First-principles data

compound  symmetry  method  surface formation energy per unit area [J/m^2]  Φ [eV]
MnPd$_4$  I4/m  r²SCAN, for its lowest face  1.50  4.92
Ti$_3$InB  Pm-3m  r²SCAN, for its lowest face  1.99  4.13